DFT results

compound, space group, functional, result
CaPdGa2Si, "Cmcm, No. 63", r2SCAN, reflectance at 450 nm 50 %; reflectance at 550 nm 50 %; reflectance at 633 nm 54 %; reflectance at 650 nm 55 %
TbScO3, "Pnma, No. 62", r2SCAN, bulk-to-shear modulus ratio 2.00; longitudinal sound velocity 6.65 km/s; speed of sound (transverse waves) 3.64 km/s; Debye velocity 4.06 km/s; characteristic Debye temperature Θ 524 K; κ_min 1.5 W/m·K
In7Sn3Bi2, "P2/m, No. 10", r2SCAN, principal component of the electric field gradient at the bismuth site -25.6 ×10²¹ V/m²; asymmetry parameter η of the Bi EFG tensor 0.38; Bi NQCC (absolute value) 262 MHz; highest pure quadrupole resonance frequency of bismuth 43.1 MHz
PtAu2In4, "P-1, No. 2", r2SCAN, V/N 22.5 Å³/atom
La2RhPt3Sb4, "P-4m2, No. 115", r2SCAN, mean imaginary dielectric constant ε₂ due to interband transitions at wavelengths of 800 to 2500 nm 30
CsCuO2, "Cmcm, No. 63", HSE06, theoretical VBM–CBM gap 3.02 eV
MnZn2, "I41/amd, No. 141", r2SCAN, electronic density of states at the Fermi level N(EF) 0.54 per eV per atom
NiPd5Al2, "Pbam, No. 55", r2SCAN, average net Bader charge per Ni atom 0.19 e; average net Bader charge per Pd atom -0.77 e; average net Bader charge per Al atom 1.84 e
PbTa2V2O11, R-3m, r²SCAN shifted to the HSE06 gap, refractive index n (λ → ∞) 2.09; electronic part of the relative permittivity (εel) 4.37; real part of the complex refractive index at 589 nm 2.16; optical anisotropy Δn in the long-wavelength limit 0.042; birefringence (λ = 589 nm) 0.036; Abbe's number 22
Na2RaPb4, "I4/mmm, No. 139", HSE06, theoretical VBM–CBM gap 0.00 eV
NaCaVO4, "Cmcm, No. 63", r2SCAN, E above hull 92 meV/atom; cohesive energy 5.51 eV atom⁻¹; density ρ 3.05 g/cc
LaMgSn, "P4/nmm, No. 129", r2SCAN, La 5d contribution to N(EF) in states per eV per La atom 0.75; La 4f contribution to N(EF) in states per eV per La atom 0.051; Sn 5s contribution to N(EF) in states per eV per Sn atom 0.019; Sn 5p contribution to N(EF) in states per eV per Sn atom 0.056